When the reaction GeH3* → GeH2* + H* (decomposition of an adsorbed fragment; the group's H moves to a surface Si atom that is three or more bonds from its site, and its Ge atom bonds to a surface Si atom that is two bonds from its site) at the two atoms of one dimer (Si-GeH3 and Si-H) on otherwise bare Si(001)-(2×1) (in-plane supercell area 2.36 nm²) is calculated with r²SCAN+rVV10 (remark: the path was followed in a higher electronic state), the length of the newly formed H-Si bond in the product is 1.49 Å and the length of the newly formed Ge-Si bond in the product is 2.46 Å.